Calculations on the gas-phase dissociative electron attachment e⁻ + Nb(NtBu)F3 → NbF3⁻ + NtBu with ωB97M-V//ωB97X-D3(BJ) (remark: not checked against measurements; a ground state's spin is unsure) yield a minimum energy thermochemically required for the reaction at 0 K of 4.45 eV.
With rev-vdW-DF2//r²SCAN+rVV10, we obtain for the removal of one surface atom as SiF4(g) on α-cristobalite SiO2(101) with 4.9 F per nm², after replacing 1.2 O per nm² by 2 F each (1.63 nm² cell) (remark: not checked against measurements; an upper bound) a removal energy at the easiest site found, with any ligands taken from the surface of 1.99 eV.
Calculations on a C atom (bonded to H and 2 C; one of 3 alike) of intact adsorbed pyridine on pristine p(2×2)-reconstructed Si(100) with buckled dimers (coverage 0.85 per nm²) with r²SCAN ΔSCF on r²SCAN+rVV10 geometries (remark: not checked against measurements) yield an initial-state part of the C 1s shift (relative to C bonded to H and 2 C in gaseous pyridine, 1.39 and 1.39 Å from its heavy neighbours) of 1.94 eV.
Calculations on an ordered monolayer of the alcohol C12H26O (R-OH → RO* + ½ H2, R = dodecyl) on bare (110)-oriented molybdenum surface with optB88-vdW on rev-vdW-DF2 geometries (remark: not checked against measurements; a small difference, which magnifies errors) yield an incremental reaction energy per added molecule (3.58 → 4.09 nm⁻², negative if exothermic) of -2.8 eV and an incremental reaction energy per added molecule (4.09 → 4.77 nm⁻², negative if exothermic) of -2.5 eV.
With transition-state theory on optB88-vdW//r²SCAN+rVV10, we obtain for tetrakis(dimethylamido)hafnium adsorbed on a full inhibitor layer of acetic acid (bound by AcOH + OH* → C2H3O2* + H2O; 4.5 per nm²), less one molecule per cell, on hydroxylated monoclinic ZrO2(-111), with 4.5 bridging OH per nm² (1.33 nm² cell) (remark: not checked against measurements; with estimated vibrations) a log10 of the molecular desorption rate constant in s⁻¹ at 150 °C of 11.5.
Calculations on the reaction Rh(CO)4* → Rh(CO)3* + CO* on Rh(111) with harmonic transition-state theory on RPBE//rev-vdW-DF2 (remark: no saddle, as the path falls straight to the products) yield a 300 °C reverse rate constant per site at unit coverages, log10(k/s⁻¹) of 10.1.
Calculations on an O atom (bonded to 2 In and 2 Zn; 3.59 Å from the defect) at an O vacancy (charge 0; the missing O was bonded to 3 In and 1 Zn; nearest metals In at 1.7 Å, Zn at 2.0 Å, In at 2.5 Å, In at 2.9 Å and In at 2.9 Å) in amorphous InGaZnO4 of low density (5.53 g/cm³) with r2SCAN meta-GGA (remark: such values missed their lab check; a learned potential made the glass) yield a nuclear quadrupole coupling constant C_Q of ¹⁷O of 2.28 MHz and an EFG tensor asymmetry of 0.61.
With ωB97M-V/C-PCM//B3LYP-D4, we obtain for the breaking of the silicon-silicon bond in Si(SiH₃)₂(OH)-SiH₃ (a molecular model of silicon) by the OH⁻ ion in water (1 further explicit water, etchant at 1 mol/L, associative path) (remark: this method missed its lab check; the change with temperature is unreliable; with so few waters the separated reactants lie too high, so the etchant seems too reactive) a log10 of the Eyring rate constant per bond (s⁻¹) at 80 °C and 1 M etchant of 4.4.
Calculations on Ru growth on Ru(10-15) by thermal ALD with alternating pulses of Ru(acac)3 and CH₃OH (doses: 10 Pa for 2 s then 100 Pa for 10 s, with 5 s purges, acac: acetylacetonate) with a mean-field microkinetic model on RPBE//rev-vdW-DF2 (worse than guessing on published processes) (remark: this model missed its lab check; every site acts as a step edge in the model; the precursor already loosens a ligand as it lands; the model has no sink for the precursor's carbon, so any that stays limits growth; no growth of Ru, with solid C favoured; that may be false, as this functional puts deposition too far uphill) yield a net per-cycle Ru growth at 100 °C of 0.00 atoms/nm² and a net per-cycle Ru growth at 200 °C of 0.00 atoms/nm².
Calculations on a single F atom inserted into amorphous Ta₄N₅ (in one cell, at the highest saddle of the easiest endless path, with nearby atoms Ta 2.01, Ta 2.09, N 2.18, Ta 2.31 Å away) with r2SCAN meta-GGA (remark: a learned potential made the glass) yield a Bader charge on F of -0.79 e, an approximate partial volume of F of 11.3 Å3 and a maximum atomic displacement in the host (occurring for N) of 0.53 angstrom.
With B2GP-PLYP-D3(BJ)//ωB97X-D3(BJ), we obtain for gas-phase ZnCl⁺ production via e⁻ + ZnCl(NiPr₂) → ZnCl⁺ + NiPr₂ + 2e⁻ (remark: not checked against measurements) a minimum energy thermochemically required for the reaction at 0 K of 11.99 eV.
Calculations on an O atom (bonded to 1 In and 2 Zn; 3.38 Å from the defect) at interstitial H (charge -1; as a hydroxyl; nearest metals Zn at 2.5 Å, Zn at 2.5 Å, Zn at 2.5 Å, Ga at 3.2 Å and Ga at 3.2 Å) in amorphous 1:2:1 indium-gallium-zinc oxide with r2SCAN meta-GGA (remark: not checked against measurements; a learned potential made the glass; metals trap two of the electrons, and in HSE06 such forms are almost never as stable as charge +1; includes a lasting rearrangement of the glass; without the cell's charged background, about 0.2 eV higher per unit of positive charge; with the core hole its sign may differ) yield an initial-state contribution to the O 1s binding energy shift from the average over O atoms in the defect-free film of -0.85 eV and an initial-state oxygen 1s core-electron binding energy minus that of the same atom without the defect of -0.12 eV.
Calculations on an O vacancy (charge +1; the missing O was bonded to 3 Ga; nearest metals Ga at 2.0 Å, Ga at 2.1 Å, Ga at 2.4 Å, Ga at 2.8 Å and Ga at 3.3 Å) in a-InGaO (In:Ga = 1:2) with HSE06 hybrid DFT (remark: not checked against measurements; a learned potential made the glass) yield an E(q) − [E(q+1) + E(q−1)]/2 (positive means charge state q is never stable) of 1.18 eV.
Calculations on dichlorobis(cyclopentadienyl)hafnium adsorbed on Cu2O(100) with 5.6 bridging OH per nm² (a model of copper's native oxide) (1.43 nm² cell, gas at 10 Pa) with transition-state theory on rev-vdW-DF2//r²SCAN+rVV10 (remark: not checked against measurements) yield a log10(equilibrium coverage) of the molecularly adsorbed species at 250 °C, as a fraction of sites and with reactions neglected of -6.4.
With r²SCAN molecular dynamics, we obtain for one impact of a neutral 8 eV He atom on bare W(100) (incident along the normal, on a line that passes 1.36 Å from W at the top and 1.23 Å from W 1.5 Å below the top, slab at 0 K, depths below the host's highest atom, negative above it) (remark: one trajectory, not a mean) a ΔPE at 25.4 fs of 6.79 eV, a ΔPE at 31 fs of 6.40 eV, a ΔPE at 38.9 fs of 2.00 eV, a ΔPE at 46.7 fs of 0.67 eV, a ΔPE at 50.3 fs of 0.49 eV and a ΔPE at 57.5 fs of 0.51 eV.
Calculations on the gas-phase reaction CH2CHCHCCCH2 → CH2CHCCCCH + H2 with ωB97M(2)//PBE0-D3(BJ) (remark: the same calculation in ωB97M-V missed its lab check on main-group barriers) yield a ΔH‡(298 K), single step of 341.6 kJ/mol.
Calculations on the reaction Si-F + H2O → Si-OH + HF of one molecule with one Si-F bond in fluorinated silicate glass (SiOF) containing 7 at.% F (Si₃₆F₈O₆₈ cell) (at one 1.58 Å bond picked as typical, with the attacked Si bonded to F at 1.58, O at 1.60, O at 1.62 and O at 1.62 Å, and the leaving F to 1 Si) with PBE0-D3(BJ) on r²SCAN+rVV10 geometries (remark: the same calculation in r2SCAN+rVV10 missed its lab check on reaction energies; the glass is a bond-switching model) yield a reaction energy E_rxn (w.r.t. the isolated molecule and bare glass, by-product outgassed, negative if downhill) of 0.31 eV.
With LDA on r²SCAN geometries, we obtain for the antiphase boundary on (112) in RuAl [Pm-3m] (with a shift of 1/2[11-1], after sliding sideways from the ideal structure) (remark: the same calculation in r2SCAN missed its lab check) a fault energy per unit area of 970 mJ/m².
With HSE06 hybrid DFT, we obtain for the Ni_C defect in carbon [Fd-3m, No. 227] (net spin 1 μB at charge +1 and 2 μB at charge 0) (remark: the spin is unsure; such values missed their lab check) an emission bandwidth at 0 K for hole capture by a center of charge 0 of 0.23 eV.
Calculations on the gas-phase ion-pair formation e⁻ + GaMe3(PH3) → GaMe3⁻ + PH3⁺ + e⁻ with CCSD(T)//ωB97X-D3(BJ) (remark: not checked against measurements) yield a minimum energy thermochemically required for the reaction at 0 K of 10.22 eV.
With DFT-LDA, we obtain for Y-doped wurtzite Al₀.₆₇Sc₀.₃₃N with Y on 8.33% of cation sites ((0001) film at +2% biaxial strain, one quasi-random Al28Sc16Y4N48 cell, uniform polarization reversal through the layered hexagonal structure) a half of the polarisation reversal 2P_s along the c-axis of 79.9 μC cm⁻².
Calculations on Al substituting for Ni at the Σ5 (210)[001] symmetric tilt grain boundary in CsCl-type NiAl (most stable site, one antisite atom per 0.73 nm²) with r2SCAN meta-GGA yield a nearest-neighbour Al-Ni distance of the antisite atom of 2.37 angstrom, a shortest Al-Al bond length at the antisite atom of 2.58 angstrom and a Voronoi cell volume of the Al antisite atom of 13.2 Å3.
With r²SCAN+rVV10, we obtain for one H2O molecule in hydrogenated amorphous carbon with 36 atomic percent hydrogen (simulated as C₉₆H₅₄) (at one cell's bottleneck, in a ring of 24 C atoms, centred 1.65 Å from the nearest atom of the undisturbed glass, closest contact H to C 1.77 Å, at the transition state) (remark: the glass is a bond-switching model; for the intact gas, which may also react with the glass) a highest harmonic frequency of the guest (host atoms fixed) of 3710 cm⁻¹, a 2nd highest harmonic eigenfrequency of the guest with the glass immobilised of 3620 cm⁻¹, a rigid-host harmonic frequency ω of guest mode 3 (in descending order of frequency) of 1630 cm⁻¹, a 4th highest harmonic frequency from the guest-only partial Hessian of 550 cm⁻¹, a 5th highest harmonic frequency from the guest-only partial Hessian of 500 cm⁻¹ and a 6th highest harmonic frequency from the guest-only partial Hessian of 400 cm⁻¹.
With DFT (PBEsol), we obtain for 3-atom Ni cluster on clean W₂N(001) in the tetragonal β-Mo₂N structure type (remark: the surface is metastable, as it has a lower form; the same calculation in r2SCAN+rVV10 missed its lab check; reactions weren't searched for, so a lower one may exist) an energy of the surface-bond-breaking configuration relative to the lowest-energy intact configuration of -1.41 eV.
Calculations on the reaction P-O + NH3 → P-NH2 + H-O of one molecule with one P-O bond in phosphosilicate glass (PSG) with P:Si = 1:8 (Si₃₂P₄O₇₄ model) (mean over 3 typical bonds) with r²SCAN on r²SCAN+rVV10 geometries (remark: the same calculation in r2SCAN+rVV10 missed its lab check on reaction energies; the glass is a bond-switching model) yield an energy change on reaction, starting from the free gas and the gas-free glass (negative when favoured) of 0.50 eV.
With PBE0-D3(BJ)//ωB97X-D3(BJ), we obtain for the dissociative attachment process e + AsClBr₂ → Br + AsClBr⁻ in the gas phase (remark: not checked against measurements; a ground state's spin is unsure) a minimum energy thermochemically required for the reaction at 0 K of 0.86 eV.
With rev-vdW-DF2//r²SCAN+rVV10, we obtain for the reaction [CH3O3S]* + Ru(tmm)(CO)3 → [CH3O3S]Ru(tmm)(CO)2* + CO (Ru(tmm)(CO)3 = tricarbonyl(trimethylenemethane)ruthenium) at a full inhibitor layer of methanesulfonic acid (bound by MeSO3H + NH2* → CH3SO3* + NH3; 3.4 per nm²) on non-crystalline Si₃N₄ with 4.3 surface NH₂ and 4.3 surface NH per square nanometer (1.16 nm² cell) (remark: not checked against measurements; an unconfirmed saddle; its edge-sharing tetrahedra may be unusually reactive; one patch of a glass that a learned potential made; the slab has a lower form) an apparent barrier (transition state vs. separated reactants) of 1.36 eV and an ETS − EIS, with the adsorbed state as initial state (IS) of 1.90 eV.
With detailed balance with unit sticking on RPBE//rev-vdW-DF2, we obtain for CH3NH2 adsorbed on Mo/N-terminated β-Mo2N(001) (remark: the same calculation in rev-vdW-DF2 missed its lab check on binding energies) a common logarithm of the desorption rate coefficient k_des in s⁻¹ at 200 °C of 9.8, a common logarithm of the desorption rate coefficient k_des in s⁻¹ at 300 °C of 11.0 and a common logarithm of the desorption rate coefficient k_des in s⁻¹ at 400 °C of 11.8.
Calculations on the gas-phase reaction Co(acac)3 → Co(acac)2 + acac (acac: acetylacetonato) with r²SCAN-D4//PBE0-D3(BJ) (remark: not checked against measurements; the functionals disagree widely) yield a bond dissociation enthalpy (BDE) at 298 K of 248.6 kJ/mol.
With HSE06 on r²SCAN geometries, we obtain for GaN (hexagonal, P63mc) with 6.25% Cd occupancy on the Ga site (2.7×10²¹ cm⁻³) (periodic array of neutral dopants, at the undoped r2SCAN lattice, no spin-orbit coupling) (remark: not checked against measurements; its carriers are neither clearly free nor bound) a doping-induced conduction band edge shift (aligned at the host cores) of 0.002 eV, a Bloch character retained by the conduction band edge of 99 %, a projection of the CBM state onto Cd of 3.1 % and a CBM exchange splitting ΔEex (minority − majority) of 0.038 eV.
Calculations on the gas-phase reaction Mo(PF3)3 → Mo(PF3)2 + PF3 with CCSD(T)//PBE0-D3(BJ) (remark: a ground state's spin is unsure) yield a bond dissociation enthalpy (BDE) at 298 K of 264.9 kJ/mol.
Calculations on a surface O atom (bonded to 3 Mg, and to Mg of the adsorbate; 0.1 Å above the adsorbate-free surface's top heavy atom; one of 2 alike) beside the adsorbed product of the step O-H* + O-Mg(C5H5)* → (O)2Mg* + CpH (earlier: MgCp2 binds at O-H and loses Cp as CpH) on MgO(111) after surface hydroxylation, with 13.1 OH/nm² in bridging positions (coverage 1.09 per nm²) with r²SCAN+rVV10 (remark: the product may have lower forms) yield a smallest bond length d(O–Mg) of 2.00 angstrom, a longest O–Mg bond of 2.06 angstrom and a distance from surface O to the bonded Mg atom of the adsorbate of 1.85 angstrom.